First-principles data

| Crystal | Space group | Case | Theory | Remark | Result |
|---|---|---|---|---|---|
| hydroxylated (101) face of α-cristobalite (SiO₂) bearing 4.9 Q³ silanols per nm² | - | etch step (*O)3Si(OCH3) + HF(g) → (*O)2SiF(OCH3) + *OH (HF breaking the Si-O back bond), computational cell spanning 1.63 nm² in the surface plane | transition-state theory on rev-vdW-DF2//r2SCAN+rVV10 | r2SCAN+rVV10 missed its lab check on barriers | log10 of the rate of crossing the barrier in s⁻¹ (from the gas at 1 Torr, per free site, 250 °C) -5.9; log10 of the rate of crossing the barrier in s⁻¹ (from the gas at 1 Torr, per free site, 600 °C) -2.6; log10 of the rate constant of crossing the barrier in s⁻¹ (from the adsorbed state, 25 °C) -12.9; log10 of the rate constant of crossing the barrier in s⁻¹ (from the adsorbed state, 250 °C) -1.9; log10 of the rate constant of crossing the barrier in s⁻¹ (from the adsorbed state, 600 °C) 3.9 |
| Ni3Al | Pm-3m | C migration by the interstitial mechanism | r2SCAN | not checked against measurements; run without spin, though r2SCAN would give the crystal moments | migration barrier for diffusion in three dimensions (without zero-point energy) 2.86 eV; migration barrier for diffusion in three dimensions (with zero-point energy) 2.81 eV |
| Se adatom on free-standing monolayer GeSe (puckered) | - | - | r2SCAN+rVV10 + spin-orbit coupling | an unsure charge correction; such values missed their lab check | transition level above valence band (0/-2) 1.43 eV; transition level below conduction band (0/-2) 0.14 eV; transition level relative to the vacuum level (0/-2) -3.54 eV |
| bare Ru(0001) surface | - | (cyclopentadienyl)tris(dimethylamido)hafnium adsorbed on a full inhibitor layer of ethanol (bound by EtOH → C2H5O* + ½ H2; 5.7 per nm²), cell footprint 1.57 nm² | r2SCAN+rVV10 | not checked against measurements | molecular adsorption energy (negative if bound) -0.64 eV |
| α-Al₂O₃ | - | Fe-for-Al substitution, charge -2, spin 3/2, about C3 symmetry, nucleus: O with 3 Al at 1.78 to 1.89 Å and 1 Fe at 2.29 Å, 2.29 Å from the atom with the most spin, mean of 3 alike | HSE06 | - | principal ¹⁷O hyperfine value (smallest in size) -9.55 MHz; principal ¹⁷O hyperfine value (middle in size) -10.1 MHz; principal ¹⁷O hyperfine value (largest in size) -15.2 MHz; core-polarization part of the isotropic ¹⁷O hyperfine coupling 0.82 MHz |
| c-BN | - | interstitial Na atom, at the energy minimum of the migration path | HSE06 | not checked against measurements | relaxation volume (charge +1, Fermi level at the valence band top) 13.0 Å³; relaxation volume (charge +1, Fermi level at the conduction band bottom) 13.5 Å³ |
| monoclinic O₂Zr | P2₁/c | Fe-for-Zr substitution, defect charge -1, electron spin 5/2, point symmetry ~C1 | r2SCAN on HSE06 geometries | - | net spin on all the Fe atoms 4.19 electrons; net spin on all the O atoms 0.76 electrons; net spin on all the Zr atoms 0.04 electrons |
| polar orthorhombic (Pca21) HfO2 with Y on 6.25% of the cation sites and F on 3.12% of the anion sites | - | stress-free, one quasi-random Hf30Y2O62F2 cell, uniform polarization reversal with oxygen crossing the cation planes, through Pbcm | r2SCAN+rVV10 | this method missed its lab check; real films switch at far lower fields | intrinsic coercive field from the path's steepest slope (forward) 17.1 MV/cm; intrinsic coercive field from the path's steepest slope (backward) 17.1 MV/cm |
| gaseous MoOBr3⁺ | - | singlet, cation of: tribromooxomolybdenum | ωB97X-D3(BJ) | - | Hirshfeld charge on the Mo atom 0.80 e; Hirshfeld charge on the O atom -0.17 e; Hirshfeld charge on each Br atom 0.12 e |
| InGaZnO₄ in a low-density amorphous state at 5.24 g/cm³ | - | Zn atom (bonded to 4 O; 3.82 Å from the defect) at interstitial H (charge +1; as a hydroxyl; nearest metals Zn at 2.6 Å, Zn at 2.6 Å, In at 2.8 Å, In at 2.9 Å and Ga at 3.2 Å) | r2SCAN | not checked against measurements; a learned potential made the glass; without the cell's charged background, about 0.2 eV higher per unit of positive charge; with the core hole its sign may differ | initial-state Zn 1s binding-energy shift (relative to its element's mean in the defect-free film) -0.05 eV; initial-state Zn 1s binding-energy shift (relative to the same atom without the defect) -0.06 eV |
| Si at the Σ3 (111)[1-10] symmetric tilt grain boundary in fcc Cu | - | one solute atom per 0.66 nm² | r2SCAN | only its sign was checked against measurements | Rice-Wang change in the work of separation per solute atom (negative if embrittling) (solute at its most stable site on either fracture surface) -0.44 eV; change in the work of separation per area (solute at its most stable site on either fracture surface) -0.11 J/m² |
| gaseous SiH2I⁻ | - | singlet, anion of: iodosilyl radical | ωB97X-D3(BJ) | - | Si-H distance (center to ligand) 1.530 Å; Si-I distance 2.624 Å; H-Si-H angle 93 degrees; H-Si-I angle 93 degrees |
| near-interfacial V_O in an amorphous HfO₂/InGaZn₄O₇ bilayer, both layers amorphous | - | d = 6.7 Å from interface 1 into a-InGaZn₄O₇, first shell 2 Ga / 1 Zn, EF = EV (a-InGaZn₄O₇), μ ref. O₂ molecule | HSE06 | one site in one model; not checked against measurements | formation energy (charge +1) 1.82 eV; formation energy (charge 0) 3.59 eV |
| bimolecular gas-phase exchange Al(CH₃)₂Cl + SiH₂Cl₂ → Al(CH₃)Cl₂ + SiH₂ClCH₃ | - | - | r2SCAN-D4//ωB97X-D3(BJ) | not checked against measurements | activation enthalpy at 298 K (from separated reactants, singlet path) 63.3 kJ/mol |
| amorphous WO₃ with an OH density of 4.1 nm⁻², as a model of native W oxide | - | reaction EtOH → OEt* + H* (by O-H scission; EtOH = ethanol), 10 Pa gas pressure, 1.46 nm² cell | transition-state theory on optB88-vdW//r2SCAN+rVV10 | r2SCAN+rVV10 missed its lab check on sticking probabilities; one patch of a glass that a learned potential made; the product can fall back, so it assumes a further step that takes 1 s; with estimated vibrations | log10 of the net rate per site in s⁻¹, ignoring competing reactions (150 °C) -4.8; log10 of the net rate per site in s⁻¹, ignoring competing reactions (250 °C) -6.5; log10 of the net rate per site in s⁻¹, ignoring competing reactions (350 °C) -7.6; log10 of the net rate per site in s⁻¹, ignoring competing reactions (450 °C) -8.4 |
| a-In₂O₃ | - | In atom (bonded to 6 O; 2.92 Å from the defect) at interstitial H (charge -1; as H on metal; nearest metals In at 1.9 Å, In at 2.0 Å, In at 2.9 Å, In at 3.0 Å and In at 3.2 Å) | LAK on r2SCAN geometries | such values missed their lab check, which had only other elements; a learned potential made the glass; usually not the lowest form at this charge; the sign means little, as η is near 1 | quadrupole coupling C_Q of ¹¹⁵In 158 MHz |
| reaction Al(CH3)(Cp)* → Al(CH3)* + (Cp)* on Al-terminated γ-TiAl(110) | - | - | harmonic transition-state theory on r2SCAN+rVV10//rev-vdW-DF2 | the same calculation in rev-vdW-DF2 missed its lab check on barriers; the slab's lower magnetic state isn't used | log10 of the forward rate constant in s⁻¹ (200 °C) 9.1; log10 of the forward rate constant in s⁻¹ (300 °C) 9.8; log10 of the forward rate constant in s⁻¹ (400 °C) 10.3; log10 of the backward rate constant in s⁻¹ (300 °C, per site at unit coverages) 6.9 |
| H-terminated Si(100)-(2×1) (one H per dimer atom) | - | C atom (in C4H10Al; bonded to 3 H and C; one of 2 alike) of the adsorbed product of the step Si-H* + AlEt3 → Si-AlEt2* + C2H6, surface coverage 0.85 nm⁻² | r2SCAN on r2SCAN+rVV10 geometries | the product may have lower forms | Bader charge of C (ground state) -0.01 e; Bader charge of C (with the core hole, counting its charge) -1.10 e; adsorbate's gain of Bader electrons with the core hole (which overstates the charge transfer) 0.15 |
| the gas-phase dissociative ionization e⁻ + ZnMe(SiH3) → ZnMe + SiH3⁺ + 2 e⁻ | - | - | ωB97M-V//ωB97X-D3(BJ) | not checked against measurements | thermochemical threshold energy at 0 K 11.00 eV |
| C₂H₅* on W(110) | - | 1.14 nm² of surface per periodic cell | RPBE//rev-vdW-DF2 | - | mean formation energy per adsorbate (0.9 per nm², against CH4(g) and H2(g)) 1.29 eV; mean formation energy per adsorbate (2.6 per nm², against CH4(g) and H2(g)) 1.37 eV; mean formation energy per adsorbate (3.5 per nm², against CH4(g) and H2(g)) 1.43 eV; mean formation energy per adsorbate (5.3 per nm², against CH4(g) and H2(g)) 1.55 eV; mean formation energy per adsorbate (6.1 per nm², against CH4(g) and H2(g)) 1.78 eV; mean formation energy per adsorbate (7.9 per nm², against CH4(g) and H2(g)) 2.14 eV |
| 4H-SiC | P63mc | interstitial N next to interstitial N, 4H polytype, charge 0, on the C site with 4 Si at 1.89 Å, atom: Si with 2 N at 1.65 to 1.70 Å and 2 C at 1.79 to 1.82 Å, 1.7 Å from the defect | HSE06 ΔSCF on r2SCAN geometries | such values missed their lab check; the frozen core may make Si's shifts 10 to 20% too large | core-level Si 2p binding-energy shift (relative to the same site in the perfect crystal) -0.26 eV; core-level Si 2p binding-energy shift (relative to the mean over Si's sites in the perfect crystal) -0.24 eV |
| initially bare GaN(10-10), after adsorbing 18.3 F per nm² | - | reaction 1/2 F2(g) → F(surface), 0.99 nm² cell | HSE06//r2SCAN+rVV10 | not checked against measurements; a rebuilt layer, which a real surface needn't reach | mean reaction energy (from zero up to this coverage) -3.14 eV; mean reaction energy (from 12.2 per nm² up to this coverage) -3.11 eV |
| amorphous ternary oxide containing indium and gallium in a mole ratio of 1 to 5 | - | O atom (neighbours Ga at 1.91 Å (which has 4 O), Ga at 1.97 Å (4 O), Ga at 2.10 Å (4 O); 1.66 Å from the defect) at an O vacancy (charge +1; the missing O was bonded to 3 Ga; nearest metals Ga at 1.8 Å, Ga at 1.8 Å, Ga at 2.0 Å, Ga at 3.3 Å and Ga at 3.5 Å) | LAK on r2SCAN geometries | a learned potential made the glass; this form is never the stable one in HSE06 | net s spin on the atom (in its PAW sphere) 0.010 electrons; net p spin on the atom (in its PAW sphere) 0.053 electrons |
| isolated Rh⁰–Ta⁰ atom pair | - | lowest state found, impact parameter b = 0, vs. Ecm | scalar-relativistic ωB97M-V | not checked against measurements; lacks spin-orbit coupling, which matters here | distance of closest approach (at 1 eV) 1.693 Å; distance of closest approach (at 3 eV) 1.645 Å; distance of closest approach (at 10 eV) 1.531 Å; distance of closest approach (at 30 eV) 1.372 Å; distance of closest approach (at 100 eV) 1.154 Å |
| W₂Cl₁₀(s) | - | P1̄ molecular crystal, 1 f.u. per primitive unit cell, hypothetical packing using the Mo analogue as template | rev-vdW-DF2 | the crystal's electronic state is unsure | density 3.967 g/cm³ |
| Cl⁻ + GaHCl⁺ ion-pair channel of gas-phase GaHCl₂ under electron impact | - | - | PBE0-D3(BJ)//ωB97X-D3(BJ) | not checked against measurements | thermochemical threshold energy at 0 K 8.33 eV |
| a free-standing (001) film of 6 cation layers cut from polar orthorhombic (Pca21) HfO2 | - | polar axis c, 1×2 cell, with 2 × (OH⁻ added on the positive face and H⁺ added on the negative face), doped with 1 Al for Hf and 1 F for O per 52 Å² cell, dopants in the outermost cation layer at the polarization's positive face | r2SCAN on r2SCAN+rVV10 geometries | the same calculation in r2SCAN+rVV10 missed its lab check | segregation energy from the film's middle (negative if favorable) -1.269 eV per Al |
| Sr4Bi3 | I-43d | r2SCAN structure | r2SCAN + Boltzmann transport with a constant mean free path | not checked against measurements; without dispersion, so weakly bound layers or chains may lie too far apart | transverse orbital magnetoresistance Δρ/ρ (averaged over three axes, with field times mean free path at 100 T nm) 0.72 %; transverse orbital magnetoresistance Δρ/ρ (averaged over three axes, with field times mean free path at 1000 T nm) 12 %; longitudinal orbital magnetoresistance Δρ/ρ (averaged over three axes, with field times mean free path at 100 T nm) 0.71 %; longitudinal orbital magnetoresistance Δρ/ρ (averaged over three axes, with field times mean free path at 1000 T nm) 7.1 % |
| gas-phase dissociative ionization e⁻ + AlCl2(NHMe) → AlCl2 + NHMe⁺ (rearranged) + 2 e⁻ | - | - | ωB97M-V//ωB97X-D3(BJ) | not checked against measurements | thermochemical threshold energy at 0 K 10.26 eV |
| molybdenite (MoS₂) | P6₃/mmc | vacancy–P defect pair (V(S)–P(S)), 2H structure, lattice parameters fixed at measured values, net charge -1 | r2SCAN | - | Bader charge of Mo (one atom 3.7 Å from the defect's centre) 1.15 e; Bader charge of S (mean over 2 atoms 4.1 Å from the defect's centre) -0.66 e; Bader charge of S (mean over 2 atoms 4.2 Å from the defect's centre) -0.64 e; Bader charge of S (one atom 4.6 Å from the defect's centre) -0.66 e; Bader charge of S (one atom 4.8 Å from the defect's centre) -0.64 e; Bader charge of S (one atom 5.3 Å from the defect's centre) -0.65 e |
| electron-impact dissociative attachment of TaF₃ gas forming TaF₂ and F⁻ | - | - | B2GP-PLYP-D3(BJ)//ωB97X-D3(BJ) | not checked against measurements; a ground state's spin is unsure | thermochemical threshold energy at 0 K 3.25 eV |
| an O vacancy with added H near the interface of amorphous Al2O3 on bixbyite In2O3(001) | - | 5.2 Å into the amorphous Al2O3 from interface 1 | HSE06 | one site in one model; a nearby site is lower; a lower state of another sort isn't counted; a lower structure may be missing; the passivant doesn't stay bonded at the defect; includes a wider rearrangement of the stack; not checked against measurements | binding energy (positive if bound) relative to interstitial H 4.9 Å into the amorphous Al2O3 (Fermi level at the VBM of bixbyite In2O3) 3.27 eV |